RPBE gives cubic boron arsenide (-0.8% biaxial strain in the (001) plane) a lowest optical-branch frequency at the BZ center (negative for an imaginary mode) of 681.8 1/cm.
DFT-r2SCAN gives ordered PbHf0.5Ti0.5O3 (Fm-3m) an E_form of -2.63 eV per atom.
DFT-PBE predicts that FeNiB (iron nickel boride) (Fmmm) has a mass density of 7.780 g/cm^3, an average distance from each atom to its closest neighbor of 2.135 Å, a unit cell dimension a of 4.208 Å, a b of 7.057 Å, a c lattice constant of 7.207 Å and a mean distance between the nickel site and the 15 closest atoms of 2.481 Å.
PBE+U predicts that Rb3FeV2O8 (rubidium iron vanadium oxide) (P-3m1) has a volume per atom of 16.7 Å3/atom.
WC predicts that ScLuO3 (scandium lutetium oxide) (P3m1) has a direction-averaged hole mass mh (harmonic mean) of 0.848 mₑ.
DFT-PBEsol predicts that ScZrH4 (scandium zirconium hydride) (R-3m) has a volume per atom of 8.9 Å3/atom.
HSE06@PBE predicts that PtPdF8 (platinum palladium fluoride) (C2) (+1% uniaxial strain along [100]) has a theoretical smallest valence-to-conduction band gap at the same k-point of 2.429 eV.
DFT-PBE gives ordered Al0.75In0.25P (P-43m) (P-43m order) a volume per atom of 22.1 Å3/atom.
GLLB-SC predicts that Ga2PAs (Cm) has an effective mass of electrons of 0.17 mₑ.
WC gives vacancy-ordered double perovskite cesium chloroplatinate (Fm-3m) (+0.5% uniaxial strain along [111]) an effective mass of electrons of 0.89 mₑ.
DFT-PBEsol gives Mg3Zr2O7 (magnesium zirconium oxide) (Cmc2_1) (remark: doubtful) an effective mass of electrons of 2.77 mₑ.
WC gives TiWSi4 (titanium tungsten silicide) (F222) a DOS within ~0.2 eV of EF of 0.334 states/eV per atom.
DFT-PBEsol predicts that ordered MgSe0.25Te0.75 (P3m1) has an effective mass of electrons of 0.20 mₑ.
GFN1-xTB (tight binding) predicts that ordered Ge0.25Si0.75 (P3m1) (at 0.5 GPa) has a lowest optical-branch frequency at the BZ center (negative for an imaginary mode) of 75.49 1/cm.
PBE+D3(BJ) predicts that GaAl2PAs2 (I-4m2) has a second-order elastic constant C13 of 57.81 GPa, a second-order elastic constant C33 of 113.2 GPa, a second-order elastic constant C44 of 55.46 GPa, a νH of 0.266, a HV (empirical estimate) of 6.470 GPa and a longitudinal wave velocity of the polycrystalline aggregate of 5.927 km s⁻¹.
revTPSS gives ordered Si2.5Ge0.5C2 (Cm) a theoretical band gap Eg of 0.00 eV.